Computed values

the reaction Ir(acac)(CO)2* → Ir(CH3C(O)CC(CH3)O)(CO)2* + H* on Ir(211) precovered with 2.2 Si per nm², 1.82 nm² cell, acac: acetylacetonate by RPBE//rev-vdW-DF2 → activation barrier from the adsorbed reactant 0.34 eV, energy of the transition state relative to the gas-phase reactant -0.59 eV
surface decomposition of MoOBr* to MoO* + Br* on the Si termination of Mo5Si3(110) by optB88-vdW//rev-vdW-DF2 (remark: the same calculation in rev-vdW-DF2 missed its lab check; the barrier may be too low, as DFT didn't follow the whole path) → activation barrier from the adsorbed reactant 1.18 eV
tetragonal HfSiO4 [I41/amd, no. 141], (B_Si–Si_Hf) defect complex, charge -1, Cs symmetry, local vibrational mode: the 3rd highest of 3, in a phonon gap by DFT (r2SCAN) → angle of the motion from the c axis (for the defect's B) 78 degrees
aqueous cleavage of the Si-H bond of Si-H at a corner of a ten-atom cage cut from silicon and capped with H, as on a (111) face (a cluster model of silicon) by water (helped by H3PO4), 3 additional explicit water molecules, 1 M etchant, associative mechanism by LC-ωPBE-D3(BJ)/SMD//B3LYP-D4 (remark: this method missed its lab check; in ωB97M-V/SMD it lies below a neighboring minimum, so is no barrier from that side) → Gibbs energy of the first transition state relative to the separated reactants (Si-O forms and H transfer, 25 °C) 151.5 kJ/mol
MoSi2 [I4/mmm], Rh migration by the vacancy mechanism, starting from Rh on Si's site and a vacancy of Si, whose lowest pair has Rh moved to Mo's site by optB86b-vdW on r2SCAN geometries (remark: not checked against measurements; an upper bound; activation energies built on it missed their lab check) → migration barrier (within the (001) plane) 1.16 eV, upper bound on the migration barrier (in all three dimensions) 3.06 eV
bare C54-phase TiSi2(001), C atom (in C9H17N2Zr; bonded to H, 2 C and Zr; one of 5 alike) of reacted ZrCp(NMe2)3 (split into C9H17N2Zr (on Si and Ti) and C2H6N (on Ti)), surface coverage 0.64 nm⁻² by r2SCAN ΔSCF on r2SCAN+rVV10 geometries (remark: not checked against measurements; the thin slab distorts; the surface is metastable, as it has a lower form; other products may be lower; a charge-transfer final state, so the main line may lie higher) → core-level C 1s binding-energy shift (relative to C bonded to H, 2 C and Zr in gaseous ZrCp(NMe2)3, after adding the adsorbate-free surface's work function) -1.18 eV, final-state (screening) part of the C 1s shift (relative to C bonded to H, 2 C and Zr in gaseous ZrCp(NMe2)3, after adding the adsorbate-free surface's work function) -1.73 eV
NH2/NH-terminated amorphous Si3N4 (4.3 NH2/nm², 4.3 NH/nm²), band of the scissor of NH2 bonded to Si (4 modes per cell) at the reacting site after the step N-H* + SiMe3(NMe2) → N-SiMe3* + HNMe2, simulation cell of 1.2 nm² by r2SCAN+rVV10 (remark: such values missed their lab check in r2SCAN+rVV10; one small patch, and a learned potential made the glass; the product may have lower forms) → harmonic wavenumber (intensity-weighted mean) 1552 cm-1, harmonic wavenumber with D in place of H 1161 cm-1
gaseous GaMe2(OiPr), name: isopropoxodimethylgallium by G0W0@ωB97X-D3(BJ)//ωB97X-D3(BJ) (remark: not checked against measurements) → binding energy of occupied level 2 (counted from the highest, with levels of like energy grouped) 9.8 eV, binding energy of occupied level 3 (counted from the highest, with levels of like energy grouped) 10.4 eV, binding energy of occupied level 4 (counted from the highest, with levels of like energy grouped) 12.2 eV, binding energy of occupied level 5 (counted from the highest, with levels of like energy grouped) 12.5 eV, binding energy of occupied level 6 (counted from the highest, with levels of like energy grouped) 12.8 eV, binding energy of occupied level 7 (counted from the highest, with levels of like energy grouped) 13.6 eV
third transition state in the aqueous cleavage of the Ta-N bond of TaO(OH)2-NHTaO(OH)2 (a cluster model of the oxidised surface of a nitride of Ta) by HF2⁻, 3 further explicit waters, etchant at 1 mol/L, a path on which the metal first binds the new group; at this point: Ta-N breaks by B3LYP-D4/C-PCM → Ta-N distance (bond to the leaving group) 3.409 Å, magnitude of the imaginary frequency 40 cm-1
reactant-side complex (gas-phase ligand exchange, TaH3(CH3O)2 + AlH3 → TaH4(CH3O) + AlH2(CH3O)), singlet spin state by PW6B95-D3(BJ)//ωB97X-D3(BJ) (remark: not checked against measurements) → enthalpy at 298 K relative to the separated reactants -171.3 kJ/mol
hydroxylated monoclinic HfO2(-111), with 2.3 terminal OH and 2.3 bridging OH per nm², band of the O-H stretch of hydrogen-bonded OH bonded to two Hf (2 modes per cell) at the reacting site before the step O-H* + SiCl4 → O-SiCl3* + HCl, 1.3 nm² cell by DFT-PBEsol (remark: not checked against measurements) → infrared intensity (per cell, field normal to the surface) 93 km/mol
Mo at the Σ3 (112)[1-10] symmetric tilt grain boundary in fcc Cu, substituting for Cu, 3.19 solute atoms per nm² by PBEsol + Landauer transport (remark: the same calculation in r2SCAN missed its lab check on pure metals' clean boundaries; what a magnetic solute adds depends strongly on the functional; the functionals differ on the solute's moment; may not be converged; its magnetic state is unsure) → specific resistance of one spin channel alone (spin up) 2.20 fΩ m², specific resistance of one spin channel alone (spin down) 2.20 fΩ m²
amorphous InGaZnO_x (In/Ga/Zn molar ratio 2/3/1), O atom (bonded to 3 In and 1 Zn; 3.09 Å from the defect) at an O vacancy holding two H (charge +2; as one H on metal and a hydroxyl; the missing O was bonded to 1 In and 2 Ga; nearest metals Ga at 1.9 Å, In at 2.1 Å, Ga at 2.5 Å, In at 3.1 Å and Ga at 3.5 Å) by HSE06 on r2SCAN geometries (remark: such values missed their lab check; a learned potential made the glass; the sign means little, as η is near 1) → quadrupole coupling C_Q of ¹⁷O 1.65 MHz
As-site-doped InAs (F-43m) with 5.6×10²⁰ Sn atoms per cm³ (3.12% of that sublattice), periodic impurity array (q = 0), undoped r2SCAN+rVV10 latt. params., w/o SOC by DFT (r2SCAN) (remark: the same calculation in HSE06 missed its lab check) → rise of the absorption edge (undoped host with as many holes in rigid bands) 0.396 eV, optical effective mass (undoped host with as many holes in rigid bands) 0.473 m_e, unscreened plasma energy (undoped host with as many holes in rigid bands) 1.27 eV
W2C [P-31m], Pt migration by the vacancy mechanism, on W's site, paired with a vacancy of W by RPBE on r2SCAN geometries (remark: not checked against measurements; activation energies built on it missed their lab check) → migration barrier (in all three dimensions) 2.89 eV
one Hf atom on free-standing monolayer 1T-TiS2 with one S vacancy in the upper face by HSE06+rVV10 on r2SCAN+rVV10 geometries (remark: not checked against measurements; the atom pulls one of the sheet's from its place; a trap on the path costs more to leave; from below, a trap on the path costs more to leave) → barrier to pass through the sheet from where it lands (from above) 0.85 eV, barrier to pass through the sheet from where it lands (from below) 0.70 eV
a-InZnO (In:Zn = 1:1), Zn atom (with a share of the trapped electrons; neighbours O at 1.97, 1.97 and 2.03 Å; nearest metal Zn at 2.77 Å; 1.75 Å from the defect) at an O vacancy with one H 2.3 Å away (charge -1; as H on metal; the missing O was bonded to 1 In and 3 Zn; the metals nearest to the vacant site are In at 1.5 Å, Zn at 1.7 Å, Zn at 1.9 Å, Zn at 2.4 Å and Zn at 3.4 Å) by HSE06 on r2SCAN geometries (remark: such values missed their lab check; a learned potential made the glass; it may ionize in a larger cell; metals trap two of the electrons, and in HSE06 such forms are almost never as stable as charge +1) → quadrupole coupling C_Q of ⁶⁷Zn -14.5 MHz, field-gradient asymmetry η 0.34
BP (F-43m) with S on 6.25% of the P sites (2.7×10²¹ cm⁻³), periodic array of neutral dopants, at the undoped r2SCAN lattice, no spin-orbit coupling by DFT (r2SCAN) (remark: not checked against measurements) → Fermi level above the conduction band edge (undoped host with as many electrons in jellium) 0.469 eV
amorphous InGaZnO_x (In/Ga/Zn molar ratio 5/1/3), O atom (bonded to 3 In; 3.31 Å from the defect) at an O vacancy with one H 2.5 Å away (charge -1; as H on metal; the missing O was bonded to 3 In and 1 Zn; the metals nearest to the vacant site are In at 1.6 Å, In at 1.8 Å, Zn at 2.7 Å, In at 2.7 Å and In at 3.3 Å) by DFT (r2SCAN) (remark: such values missed their lab check; a learned potential made the glass; metals trap two of the electrons, and in HSE06 such forms are almost never as stable as charge +1) → quadrupole coupling C_Q of ¹⁷O 4.45 MHz, field-gradient asymmetry η 0.61
structurally amorphous Ru50W50, liquid-quenched, without atomic vibrations by LDA + Kubo-Greenwood on PBEsol geometries (remark: the same calculation in r2SCAN missed its lab check on glasses; a learned potential made the glass) → residual resistivity 113 μΩ cm
normal Si-O bond near the interface of a-Y2O3 on a-SiO2, 0.7 Å into the amorphous SiO2 from interface 1, total charge 0, reaction: Si-O + H2 → Si-H + H-O by RPBE (remark: one path at one site in one model; may include a change elsewhere in the stack; not checked against measurements) → energy of the initial state relative to the neutral site alone and H2 in the gas 0.75 eV, energy of the transition state relative to the neutral site alone and H2 in the gas 2.01 eV, energy of the final state relative to the neutral site alone and H2 in the gas 0.73 eV
one CH4 molecule on free-standing monolayer h-BN with a ten-atom hole (two fused rings) whose 8 rim atoms each carry one H, the relaxed defect's two sides differ, and one is called the upper by rev-vdW-DF2 on r2SCAN+rVV10 geometries (remark: r2SCAN+rVV10 missed its lab check on the few such cases measured) → adsorption energy (in its physisorption well on the upper side on the way in, negative if bound) -0.150 eV
interstitially incorporated Ti in amorphous Al2O3, q = +3, ensemble mean over amorphous models, lowest-energy site in each by DFT (r2SCAN) (remark: this method missed its lab check; a learned potential made the glass) → distance from Ti to its nearest atom 1.94 Å
InN, Mo_In, charge state +3 by DFT (r2SCAN) → distance from Mo to N (the nearest N) 1.88 Å, stretching force constant between Mo and N (the nearest N) 16.7 eV/Å², distance from Mo to N (the 2nd to 4th nearest N) 1.89 Å, stretching force constant between Mo and N (the 2nd to 4th nearest N) 15.8 eV/Å²
a-InZnO (In:Zn = 1:2), O atom (bonded to 2 In and 2 Zn; 3.21 Å from the defect) at interstitial H (charge -1; as H on metal; nearest metals Zn at 1.7 Å, Zn at 1.8 Å, In at 2.9 Å, Zn at 3.0 Å and Zn at 3.2 Å) by DFT (r2SCAN) (remark: such values missed their lab check; a learned potential made the glass; usually not the lowest form at this charge) → quadrupole coupling C_Q of ¹⁷O 1.21 MHz, field-gradient asymmetry η 0.57
O vacancy near the interfaces of ZrO2 over SiO2 on Si(001), d = 1.7 Å into a-SiO2 from the second SiO2–ZrO2 interface (#3), 2 Si nearest neighbours by hybrid DFT (HSE06) (remark: one site in one model; one charge is only metastable; this method missed its lab check) → transition level above valence band of Si (+1/0) -0.89 eV, transition level below conduction band of Si (+1/0) 2.01 eV, transition level above valence band of amorphous ZrO2 (+1/0) 2.41 eV, transition level below conduction band of amorphous ZrO2 (+1/0) 2.65 eV, transition level above valence band of amorphous SiO2 (+1/0) 2.94 eV, transition level below conduction band of amorphous SiO2 (+1/0) 4.53 eV
polar orthorhombic (Pca21) ZrO2 with Ce on 12.5% of the cation sites, (001) film at -2% biaxial strain, one quasi-random Zr28Ce4O64 cell by r2SCAN+rVV10 → mean polar displacement of the anions from their fluorite sites 0.274 Å
cubic GaP [F-43m, no. 216], interstitial Li at the P core of the 60° perfect dislocation, Burgers vector 1/2⟨110⟩, line along ⟨110⟩, glide plane (111), core structure: glide set, with a 5/7 ring and a single period, one defect per 15.4 Å of line by DFT (r2SCAN) (remark: this method missed its lab check in Si; includes the potential of a charged line, which depends on the cell) → binding energy to the dislocation (positive if they attract, Fermi level 0.38 eV above the valence band) 0.78 eV, binding energy to the dislocation (positive if they attract, Fermi level 1.11 eV above the valence band) 0.78 eV
Al replacing Co at the coincidence heterointerface of CoSi(001) in the B20 structure and the N-terminated (111) face of TiN, area per solute 1.15 nm², supercell with 6:15 surface cells, rotation angle 0°, in-plane strains in TiN of 1.5% and -2.4% by DFT (r2SCAN) (remark: not checked against measurements; an idealized interface, with no sites tried inside the TiN; r2SCAN probably overstates its magnetism; may not be fully relaxed; the host has moments that may be an artifact; the interface was relaxed in a higher electronic state) → free-surface segregation energy from a substitutional site in bulk CoSi (negative if bound) (solute on the CoSi fracture surface) -1.32 eV
HfZrO4 [Pc, no. 7], (W_Hf–H_i) defect complex, μ_tot(q = +1) = 2 μB, μ_tot(q = 0) = 1 μB, q = +1 in a metastable atomic configuration by DFT (r2SCAN) (remark: a lower electronic state was found; one vibration describes it poorly; from an extrapolated curve; such barriers missed their lab check, and real ones can be far lower) → Marcus capture barrier (electron capture at charge +1) 0.07 eV
trigonal Ta2C [P-3m1, no. 164], Nb_Ta, chemical-potential range limited by precipitation of the pure elements or by vacancies forming spontaneously, without other compounds as competing phases by PBEsol on r2SCAN geometries (remark: not checked against measurements) → solution energy (Ta-rich, Nb from bulk Nb) 0.17 eV, solution energy (C-rich, Nb from bulk Nb) -0.83 eV
(111) face of bare nickel, ordered monolayer of the phosphonic acid C6H7O3P (R-PO(OH)2 → RPO3* + H2, R = phenyl), molecules packed at 3.21 per nm², 1 to a cell by rev-vdW-DF2 → mean number of bonds to the surface 4 per molecule, mean bond length from the molecule's O to the surface's Ni 1.99 Å